| Crystal | Symmetry | System | Functional | Remark | Result |
|---|---|---|---|---|---|
| hydroxylated monoclinic HfO2(-111), with 2.3 terminal OH and 2.3 bridging OH per nm², then modified (added HCl: 0.8 per nm²) | - | recoil ejection of HfCl from the surface, kick along the outward normal to the group HfCl as a whole, which has 6 Hf-O bonds to the surface and whose Hf lies 2.41 Å below the highest atom, 1.31 nm² cell at 0 K, one trajectory after a recoil of 14.87 eV | r2SCAN molecular dynamics | may be off, as the trajectory didn't conserve energy well | ΔE<sub>pot</sub>(t = 14.8 fs) 1.51 eV; ΔE<sub>pot</sub>(t = 29.8 fs) 3.39 eV; ΔE<sub>pot</sub>(t = 47.8 fs) 5.34 eV; ΔE<sub>pot</sub>(t = 68.8 fs) 7.43 eV; ΔE<sub>pot</sub>(t = 94.3 fs) 9.19 eV; ΔE<sub>pot</sub>(t = 130.3 fs) 10.68 eV |
| layered hexagonal ZnO alloyed with Be (8.33% of the cation sublattice), flat layers imposed | - | Zn<sub>44</sub>Be<sub>4</sub>O<sub>48</sub> SQS supercell, one configuration, coherent with wurtzite (0001) at +1% biaxial strain | GGA-PBEsol | not checked against measurements | ΔE relative to the wurtzite film 201.5 meV per formula unit |
| homogeneous gas reaction in which Ti(CH<sub>3</sub>)<sub>2</sub>Br<sub>2</sub> and Al(CH<sub>3</sub>)<sub>3</sub> swap ligands to yield Ti(CH<sub>3</sub>)<sub>3</sub>Br and Al(CH<sub>3</sub>)<sub>2</sub>Br | - | - | collision-limit rate theory on ωB97M-V//ωB97X-D3(BJ) | not checked against measurements; no saddle was found, and the real rate may be far lower | log10 k<sub>∞</sub> at 100 °C (upper limit, k<sub>∞</sub> in cm³ molecule⁻¹ s⁻¹) -10.9; log10 k<sub>∞</sub> at 200 °C (upper limit, k<sub>∞</sub> in cm³ molecule⁻¹ s⁻¹) -10.4; log10 k<sub>∞</sub> at 300 °C (upper limit, k<sub>∞</sub> in cm³ molecule⁻¹ s⁻¹) -10.1; log10 k<sub>∞</sub> at 400 °C (upper limit, k<sub>∞</sub> in cm³ molecule⁻¹ s⁻¹) -9.9 |
| alpha-Al2O3 | R-3c | Cl on O's site next to Zn on Al's site, charge +1, spin 1/2, about C1 symmetry, nucleus: Al with 6 O at 1.85 to 1.96 Å, 1.96 Å from the atom with the most spin | PBEsol on HSE06 geometries | - | ²⁷Al quadrupolar coupling constant 3.59 MHz; integrated spin magnetization in the atom's Voronoi volume -0.003 electrons |
| intermediate in the aqueous cleavage of the Ge-O bond of GeH2(GeH3)-OH (a cluster model of germanium) by OH⁻ | - | 3 further explicit waters, etchant at 1 mol/L, associative path; at this point: adduct | B3LYP-D4/C-PCM | - | d(Ge–O) for the bond to the leaving group 2.052 Å |
| gaseous Co(CO)2(NO)(py) | - | name: dicarbonyl(nitrosyl)(pyridine)cobalt | ωB97M-V//ωB97X-D3(BJ) | spin-contaminated | Co 3d contribution to the orbital from which the electron is removed in vertical ionisation 52 %; N 2p contribution to the orbital from which the electron is removed in vertical ionisation 21 %; O 2p contribution to the orbital from which the electron is removed in vertical ionisation 16 %; C 2p contribution to the orbital from which the electron is removed in vertical ionisation 6 %; rms radius of the hole orbital for vertical ionization 1.6 Å |
| monolayer boron phosphide on a polar monolayer of CuInP2Se6 | - | 2×2 on 1×1 cells, the polar layer strained to fit, the polar layer's dipole towards boron phosphide, which lies on its side with the Cu | r2SCAN+rVV10 | not checked against measurements | valence band maximum relative to the vacuum above, at K in the supercell's folded zone -5.320 eV; layer-resolved VBM weight (layer 1, numbered bottom to top) 10 %; layer-resolved VBM weight (layer 2, numbered bottom to top) 90 %; conduction band minimum relative to the vacuum above (at K in the supercell's folded zone) -4.276 eV; projected weight of the lowest-energy conduction band state on layer 1 from the bottom 9 %; projected weight of the lowest-energy conduction band state on layer 2 from the bottom 91 % |
| normal Al–O bond near the Al<sub>2</sub>O<sub>3</sub>/GaAs interface on the As-terminated (001) face | - | 2.7 Å into the amorphous Al2O3 from interface 1, the upper As-terminated (001) face of GaAs against Al2O3, total charge 0, reaction: Al-O + H2 → Al-H + H-O | r²SCAN | one path at one site in one model; the bonds that change differ from those named; not checked against measurements | energy barrier from the initial state to the transition state 1.07 eV; activation energy of the reverse reaction 0.80 eV; energy change of the reaction (products minus reactants) 0.27 eV |
| an O vacancy with added 2 H near the interface of HfO2 on Si(001) | - | 6.5 Å into the amorphous HfO2 from interface 1, the upper (001) face of Si against HfO2 | HSE | one site in one model | total spin moment in charge state 0 0.00 μ_B |
| amorphous Ga2O3 | - | Ga atom (bonded to 4 O; 3.61 Å from the defect) at an O vacancy (charge 0; the missing O was bonded to 3 Ga; nearest metals Ga at 1.4 Å, Ga at 1.6 Å, Ga at 2.3 Å, Ga at 3.1 Å and Ga at 3.6 Å) | LAK on r2SCAN geometries | such values missed their lab check; a learned potential made the glass | ⁷¹Ga quadrupolar coupling constant C_Q 17.9 MHz |
| 2H-AlN | - | defect pair of zinc on the aluminum site and gallium on the aluminum site (Zn<sub>Al</sub>–Ga<sub>Al</sub>), charge 0, spin 1/2, about Cs symmetry, nucleus: Al with 4 N at 1.87 to 1.90 Å, 1.9 Å from the atom with the most spin, mean of 2 alike | HSE | the isotropic part lacks core polarization | principal ²⁷Al hyperfine coupling of smallest magnitude -21.4 MHz; intermediate-magnitude principal value of the ²⁷Al hyperfine tensor -24.3 MHz; aluminum-27 A-tensor principal value with the largest magnitude -24.9 MHz |
| amorphous SiO2 with 4.1 F per nm² | - | ligand transfer F* + SnCl4 → Cl* + SnFCl3, which hands Cl to a top Si atom (originally bonded to 3 O and 1 F), 1.45 nm² cell | RPBE//r2SCAN+rVV10 | not checked against measurements; one patch of a glass that a learned potential made; the surface is metastable, as it has a lower form | adsorption energy of the reactant in the initial state, negative when bound 0.41 eV; energy of the separated products relative to the separated reactants 0.82 eV; ΔE from separated reactants to adsorbed products, prior to desorption 2.02 eV; energy of the desorbed gaseous product relative to its adsorbed state -1.20 eV |
| 4H-SiC | No. 186 | defect pair of the carbon vacancy and phosphorus on the silicon site (V<sub>C</sub>–P<sub>Si</sub>), Si at the h site, C at the k site, total moment 0 μB for q = +3 and 1 μB for q = +2, metastable geometry for q = +2 | HSE | the pair isn't bound at some charges; such values missed their lab check | PL band width W(0 K) for electron capture by the +3 state 0.36 eV |
| ordered Hf<sub>0.5</sub>Zr<sub>0.5</sub>O<sub>2</sub> | No. 7 | defect pair of the hafnium vacancy and tungsten on the hafnium site (V<sub>Hf</sub>–W<sub>Hf</sub>), polar orthorhombic phase, Hf and Zr in alternate (001) planes, charge -1, spin 1/2, about C1 symmetry, nucleus: O with 1 Hf at 2.12 Å, 1 Zr at 2.15 Å and 1 O at 2.23 Å, with the most spin | HSE | this charge is never the stable one | Fermi contact hyperfine coupling a<sub>iso</sub> of ¹⁷O -46.1 MHz; ¹⁷O dipolar hyperfine coupling T (A∥ = a<sub>iso</sub> + 2T) -125 MHz; nuclear quadrupole coupling constant of ¹⁷O -14.0 MHz; η<sub>EFG</sub> 0.28; integrated spin magnetization in the atom's Voronoi volume 0.834 electrons; site-projected net spin of s character (PAW sphere) 0.012 electrons |
| reaction Ir(CH2CHCHCH2)(Cp)* → Ir(Cp)* + CH2CHCHCH2* on Ir(211) precovered with 7.7 NH per nm² | - | surface cell area 1.82 nm² | optB88-vdW//rev-vdW-DF2 | the same calculation in rev-vdW-DF2 missed its lab check on clean surfaces' barriers; the barrier may be too high, as the path starts above the reactants' lowest state | activation energy from the adsorbed reactant 0.29 eV; transition-state energy relative to that on the clean surface, both referenced to the gas phase 2.44 eV |
| polar Pca2₁ phase of ZrO<sub>2</sub> with 6.25 cat.% Sn | - | (111)-oriented film, ε = 0% (biaxial), one Zr<sub>30</sub>Sn<sub>2</sub>O<sub>64</sub> special quasirandom structure, monodomain, x1 along the long cell axis, x3 along P referenced to fluorite | DFT-LDA | not checked against measurements | piezoelectric modulus d<sub>33</sub>,f of a laterally clamped film along the surface normal -2.06 pm/V |
| reaction of TaH(CH<sub>3</sub>)<sub>2</sub>Cl<sub>2</sub> with H<sub>2</sub> to form TaH<sub>2</sub>(CH<sub>3</sub>)Cl<sub>2</sub> and CH<sub>4</sub> in the gas phase | - | - | transition-state theory with Eckart tunneling on r2SCAN-D4//ωB97X-D3(BJ) | the same calculation in ωB97M-V missed its lab check on rates | log₁₀[k<sub>∞</sub>(100 °C)/(cm³ molec⁻¹ s⁻¹)] -24.7; log₁₀[k<sub>∞</sub>(200 °C)/(cm³ molec⁻¹ s⁻¹)] -22.1; log₁₀[k<sub>∞</sub>(300 °C)/(cm³ molec⁻¹ s⁻¹)] -20.4; log₁₀[k<sub>∞</sub>(400 °C)/(cm³ molec⁻¹ s⁻¹)] -19.2 |
| O vacancy with added S near the interface of HfO2/SiO2 on Si0.75Ge0.25(001) strained to Si | - | at a depth of 0.1 Å in a-SiO<sub>2</sub> from interface 1, its boundary with the upper Si<sub>0.75</sub>Ge<sub>0.25</sub>(001) surface | HSE | one site in one model; not checked against measurements | passivation reaction energy (negative if exothermic) exchanging atoms with orthorhombic S8 (Fermi level at mid-gap of Si0.75Ge0.25) -0.80 eV; passivation reaction energy (negative if exothermic) from H2S, releasing H2 (Fermi level at mid-gap of Si0.75Ge0.25) -0.38 eV |
| amorphous mixed oxide of indium, gallium and zinc in the atomic proportions 5:1:6 | - | O atom (of a hydroxyl; neighbours Zn at 1.96 Å (which has 4 O), Zn at 1.99 Å (4 O), In at 2.18 Å (4 O); H at 1.008 Å; 1.01 Å from the defect) at interstitial H (charge +1; as a hydroxyl; nearest metals Zn at 2.4 Å, Zn at 2.4 Å, In at 2.6 Å, Ga at 2.7 Å and In at 2.9 Å), broadened by 1 eV, energy scale aligned to the experimental peak of ZnO | r2SCAN with a full core hole | not checked against measurements; a learned potential made the glass | σ<sub>peak</sub> of the O K-edge absorption (single peak) 1.58 Mb |
| amorphous Ga-Zn oxide (Ga:Zn = 1:5) | - | Zn atom (bonded to 4 O; 2.43 Å from the defect) at an O vacancy with one H 2.6 Å away (charge -1; as H on metal; the missing O was bonded to 1 Ga and 2 Zn; the metals nearest to the vacant site are Zn at 1.4 Å, Zn at 1.5 Å, Zn at 1.8 Å, Ga at 2.5 Å and Zn at 2.9 Å) | HSE06 on r2SCAN geometries | such values missed their lab check; a learned potential made the glass; it may ionize in a larger cell; metals trap two of the electrons, and in HSE06 such forms are almost never as stable as charge +1; the sign means little, as η is near 1 | ⁶⁷Zn NMR quadrupolar coupling parameter C_Q -18.3 MHz |
| N_O near the a-HfO<sub>2</sub>/a-InGaZn<sub>4</sub>O<sub>7</sub> interface | - | site in the amorphous InGaZn<sub>4</sub>O<sub>7</sub> film, 4.0 Å off interface 2, bonds to 1 gallium and 2 zinc | HSE | one site in one model; a metastable level; the glass itself may hold the carrier; includes a wider rearrangement of the stack; not converged with the cell's size; an unsure charge correction; this method missed its lab check; includes rebonding | Franck–Condon (vertical) transition level from charge +4 to +5, above E<sub>v</sub> of a-InGaZn<sub>4</sub>O<sub>7</sub> 0.33 eV; E<sub>rel</sub> (q: +4 → +5, after the vertical transition) 1.97 eV; ΔQ (+5/+4) 10.8 amu^½ Å |
| the gas-phase ligand exchange WOF4 + BCl3 → WOClF3 + BCl2F | - | - | PW6B95-D3(BJ)//ωB97X-D3(BJ) | not checked against measurements | enthalpy of reaction at 298 K -38.8 kJ/mol |
| InP | No. 216 | ordered alloy with Si substituting for 1 of 8 In atoms, cell formula In<sub>7</sub>SiP<sub>8</sub>, SG F-43m, charge 0, tensile axis [111], other σ<sub>ij</sub> = 0 | GGA-PBEsol | - | true tensile stress at 18.8% strain 10.9 GPa; true tensile stress at 20% strain 9.20 GPa |
| zincblende GaAs | No. 216 | molybdenum interstitial (Mo<sub>i</sub>), minimum-energy geometry along the jump path | r²SCAN | this method missed its lab check | trace of the relaxation volume tensor for q = +2, E<sub>F</sub> at the VBM 13.7 Å³; relaxation volume in charge state +2 with the Fermi level at the conduction band minimum 49.2 Å³ |
| MgZn7Se8 | F-43m | Y on Mg's site, an ordered alloy | HSE06 + a hydrogenic model with r2SCAN's band mass | the host's gap may be too narrow; this method missed its lab check | ε(1+/0) − E<sub>v</sub> 2.47 eV; E<sub>c</sub> − ε(1+/0) 0.02 eV |
| bulk AlF3 | R-3c | etch reaction AlF3(s) + Htfac(g) → AlF2(tfac)(g) + HF(g) (tfac = trifluoroacetylacetonate) | rev-vdW-DF2//r2SCAN+rVV10 | only r2SCAN+rVV10 has a lab check's verdict | overall energy of reaction per atom etched 1.95 eV |
| amorphous ZrO2 on amorphous SiO2 | - | O atom (bonded to 3 Zr at 2.03 to 2.22 Å; 1.6 Å from the defect's centre; 1.9 Å into the amorphous ZrO2 from the interface) at an O vacancy (charge +2; 2.8 Å into the amorphous ZrO2 from the interface) in a stack | r2SCAN ΔSCF on HSE06 geometries | atoms' shifts narrowly missed their lab check; one small model of the interface; includes a wider rearrangement of the stack; atoms move off their sites | O 1s BE shift vs. the same atom without the defect 0.39 eV |
| *Si<sub>3</sub>H<sub>8</sub> decomposition to *SiH<sub>3</sub>SiH<sub>2</sub> + *SiH<sub>3</sub> over the Si-terminated (110) facet of Mo<sub>3</sub>Si already covered by 14.8 F adatoms per nm² | - | surface cell area 1.35 nm² | RPBE//rev-vdW-DF2 | the surface itself rearranges; the layer rearranges into a lower form than its reference; it may split as it lands; the layer has a lower arrangement that the search missed; counts from the reactant's rearranged layer; the top may be too high, as its layer is in a higher form than the reactant's; may include a further rebuilding of the surface; the barrier may be too low, as DFT didn't follow the whole path; an earlier saddle may be higher; the reactant is unbound in this method, so this means little | activation energy from the adsorbed reactant 4.41 eV |
| reaction iPr-amd* → CH3CH(CH3)NCCH3* + CH3CH(CH3)N* on Co/Si-terminated CoSi2(110) | - | iPr-amd: N,N'-diisopropylacetamidinate | rev-vdW-DF2 | this method missed its lab check | activation energy from the adsorbed reactant 0.70 eV |
| B4 ZnO | - | phosphorus on the oxygen site (P<sub>O</sub>), net magnetization 1 μB (q = +2), 0 μB (q = +1) | HISS | one charge is never the lowest (negative U); such values missed their lab check | PL band width W(0 K) for electron capture by the +2 state 0.37 eV; emission linewidth at 0 K for hole capture by the +1 charge state 0.37 eV |
| V_S + 2H defect close to the a-SiO<sub>2</sub>/1L-MoS<sub>2</sub> interface | - | defect depth 1.5 Å from interface 1, host monolayer MoS<sub>2</sub> | r2SCAN+rVV10 | one site in one model; a broken-symmetry spin state; not checked against measurements | total energy gain from adding 2 free H atoms, charge state -1 throughout 4.96 eV; binding energy (positive if bound) relative to 2 free H atoms (Fermi level at the CBM of monolayer MoS2) 4.96 eV |
| SiH<sub>3</sub>OC(CF<sub>3</sub>)(CHC(CF<sub>3</sub>)(O))* → SiH<sub>2</sub>OC(CF<sub>3</sub>)(CHC(CF<sub>3</sub>)(O))* + H* on Rh(100) | - | - | RPBE//rev-vdW-DF2 | it probably has a faster way to split; the saddle is mainly another motion than the bond's breaking | activation energy from the adsorbed reactant 0.17 eV; saddle-point energy with respect to the gaseous reactant -0.23 eV |